Calculated properties

| Formula | System | Theory | Remark | Result |
|---|---|---|---|---|
| non-crystalline In–Ga–Zn oxide with [In]:[Ga]:[Zn] = 3:1:1 | O atom (bonded to 1 In, 1 Ga and 1 Zn; 3.38 Å from the defect) at an O vacancy holding one H (charge -1; as H on metal; the missing O was bonded to 2 In and 1 Ga; nearest metals In at 2.0 Å, Ga at 2.2 Å, In at 2.3 Å, In at 3.4 Å and Ga at 3.6 Å) | LAK on r²SCAN geometries | such values missed their lab check; a learned potential made the glass; metals trap two of the electrons, and in HSE06 such forms are almost never as stable as charge +1 | quadrupole coupling C_Q of ¹⁷O 4.91 MHz |
| non-crystalline In–Ga–Zn oxide with [In]:[Ga]:[Zn] = 5:1:3 | O atom (bonded to 4 In; to 3 In without the defect; 3.59 Å from the defect) at an O vacancy holding one H (charge -1; as H on metal; the missing O was bonded to 3 In and 1 Zn; nearest metals In at 2.0 Å, In at 2.0 Å, Zn at 2.3 Å, In at 2.5 Å and In at 3.7 Å) | r2SCAN | such values missed their lab check; a learned potential made the glass; it may ionize in a larger cell; metals trap two of the electrons, and in HSE06 such forms are almost never as stable as charge +1 | quadrupole coupling C_Q of ¹⁷O 3.02 MHz; field-gradient asymmetry η 0.69 |
| In-Ga-O in the amorphous phase (In:Ga at. ratio 2:1) | O atom (bonded to 2 In and 2 Ga; 3.88 Å from the defect) at an O vacancy (charge 0; the missing O was bonded to 4 In; nearest metals In at 1.8 Å, In at 1.9 Å, In at 2.4 Å, In at 2.5 Å and Ga at 3.5 Å) | r2SCAN | such values missed their lab check; a learned potential made the glass | quadrupole coupling C_Q of ¹⁷O -3.61 MHz; field-gradient asymmetry η 0.81 |
| Ga-Zn-O in the amorphous phase (Ga:Zn at. ratio 5:1) | O atom (bonded to 2 Ga and 1 Zn; 3.60 Å from the defect) at an O vacancy (charge +2; the missing O was bonded to 3 Ga; nearest metals Ga at 1.9 Å, Ga at 2.8 Å, Ga at 2.9 Å, Ga at 3.1 Å and Ga at 3.6 Å) | r2SCAN | such values missed their lab check; a learned potential made the glass; includes a lasting rearrangement of the glass | quadrupole coupling C_Q of ¹⁷O 4.96 MHz; field-gradient asymmetry η 0.58 |